[r²SCAN] orthorhombic Y2ZnN [Cmcm, No. 63]: average volume per atom = 19 Å^3/atom
[SevenNet-l3i5 (machine-learned potential)] monoclinic CaSbO3 [C2/m, No. 12]: bulk modulus K = 125 GPa
[M06-HF] C27H20OSe2 [P-1]: theoretical electronic band gap = 7.1 eV
[SCAN] Cs2PtF6 [P-3m1] (remark: doubtful): harmonic average of the effective mass of holes over crystal directions = 7.248 m0
[PET-OMat-S (machine-learned potential)] rhombohedral EuNiCu2 [R3m, No. 160]: minimum optical phonon frequency ω_min at the Γ point (imaginary modes negative) = 66.88 cm-1
[MACE-MPA-0 (machine-learned potential)] tetragonal FeNi4PdSb [P4/mmm, No. 123]: average volume per atom = 14 Å^3/atom
[r²SCAN] tetragonal Ba2TlSbO6 [P4/mmm, No. 123], 33% unlike-species pairs, P4/mmm ordering: mass density = 7.601 g/cc, average distance from each atom to its closest neighbor = 2.215 Å
[SevenNet-l3i5 (machine-learned potential)] tetragonal Pd12In3Sn [P4/mmm, No. 123] (remark: without LO-TO splitting): maximum zone-center phonon frequency (no LO-TO splitting) = 178 cm-1
[r²SCAN+D3(BJ)] tetragonal Nb2Se [P4/nmm, No. 129], biaxial ε_∥ = -1%, (001) plane: electronic DOS in a window of about ±0.2 eV centered on the Fermi energy = 0.628 states/eV per atom, ΔE vs. the undeformed cell = 4.283 meV atom⁻¹, mean in-plane stress (negative in compression) = -3.590 GPa
[r²SCAN] Cd2ZnSe3 [P3m1]: average volume per atom = 27 Å^3/atom
[GGA-PBEsol] tetragonal TaMnIrRh [I-4m2, No. 119]: bulk modulus K = 242 GPa
[r²SCAN] Fe5Co2Pt [R3m]: electronic DOS in a window of about ±0.2 eV centered on the Fermi energy = 0.559 states/eV per atom, spin polarization ratio near the Fermi energy = -51.05 %, max. atomic spin moment m_s = 3.084 μ_B
[r²SCAN+rVV10] rhombohedral InB4P3Sb2 [R3m, No. 160], constrained to the InB4P3As2 lattice: average distance from each atom to its closest neighbor = 2.068 Å, mean first-shell distance at the Sb site = 2.141 Å
[r²SCAN] orthorhombic TiGeO4 [Cmmm, No. 65]: mass density = 5.143 g/cc, average distance from each atom to its closest neighbor = 1.909 Å, cell length a = 6.389 Å, b = 6.425 Å, cell length c = 2.902 Å, mean distance d_avg of the 6 nearest atoms from the Ti site = 1.953 Å
[LDA] CrPd5P [P4/mmm]: theoretical electronic band gap = 0.0 eV
[optB88-vdW] tetragonal Ni2W2Si3Ge [P4mm, No. 99]: electronic DOS in a window of about ±0.2 eV centered on the Fermi energy = 0.754 states/eV per atom